CaMnB2O6 (R-3), element: Li by the filling of voids (a learned potential's choice of filling) => Li atoms taken up per formula unit 1
V2CrAl2O11 (Cm), element: Li by the filling of voids (a learned potential's choice of filling) => Li atoms taken up per formula unit 1
MoCaO3 (P-1), element: Li by the filling of voids (a learned potential's choice of filling) => Li atoms taken up per formula unit 0.5
Ti3LiO5 (Cm), element: Li by the filling of voids (a learned potential's choice of filling) => Li atoms taken up per formula unit 1
MnNiCa2O6 (R3), element: Li by the filling of voids (a learned potential's choice of filling) => Li atoms taken up per formula unit 1
CoPO4 (Cc) by the filling of voids (a learned potential's choice of filling) => Li atoms taken up per formula unit 1